First-principles data

Crystal; System; Theory; Remark; Enthalpy of mixing from the two-dimensional end members Sb2S3 and Sb2Se3 of the same structure type [meV/atom]
Sb4Se3S3; 2D sheet; DFT (LDA); doubtful: the cell and its end members may not have kept one structure; 6.787